Simulation summary

With r2SCAN-L, we obtain for a two-dimensional crystal of Nb₂PdS₂Se₄ in C2/m, no. 12 (1-layer-thick film) a work function of 5.33 eV. With DFT (LDA), we obtain for the (110) surface of AlCoVTi in F-43m, no. 216 (10.5 Å thick) a work function of 4.70 eV. Calculations on a neutral Si-on-In antisite in a sheet of InSiS3 (30-atom cell) with DFT-PBEsol (remark: doubtful) yield a work function of 4.66 eV. Calculations on the (100) surface of Cu₂Ag₃Co in C2/m, no. 12 (4.1 Å thick) with HSE12 (remark: doubtful) yield a work function of 4.18 eV. Calculations on the (100) surface of In₃Pd₂ in P4/mbm, no. 127 (3.6 Å thick) with DFT-r2SCAN yield a work function of 4.34 eV. Calculations on the (110) surface of Cs2NbBr2I4 in C2/m (6.8 Å film) with DFT-r2SCAN yield a work function of 3.79 eV. Calculations on the (100) surface of UGeTe in I4/mmm (4.1 Å film) with DFT-PBEsol yield a work function of 4.56 eV. Calculations on the (100) surface of Au₄Nb in I4/m, no. 87 (9.6 Å thick) with DFT-PBEsol yield a work function of 5.09 eV.